First-principles data

MS1 predicts that Co₃Ti₂Si (cobalt titanium silicide) in P3̄m1, trigonal has a density of states within about 0.2 eV of the Fermi level of 0.240 states/eV per atom, a spin polarisation near the Fermi level of 99.88 % and a largest spin moment on one atom of 1.252 μB. DFT (PBEsol) predicts that Sc₆MoO₁₂ (scandium molybdenum oxide) in R3̄, rhombohedral has a bulk modulus of 175 GPa. DFT (PBEsol) predicts that Ti₂ZrCo₃ intermetallic in P4/mmm, tetragonal has an elastic constant C33 of 313.6 GPa, an elastic constant C44 of 51.18 GPa, a Poisson's ratio (Hill average) of 0.359, a longitudinal speed of sound in a polycrystal of 5.899 km/s, a transverse speed of sound in a polycrystal of 2.764 km/s and an elastic Debye temperature of 389.1 K. PET-OMat-S (machine-learned potential) predicts that CuAl₃ intermetallic in Pm3̄m, cubic has a formation energy of 0.0 eV per atom.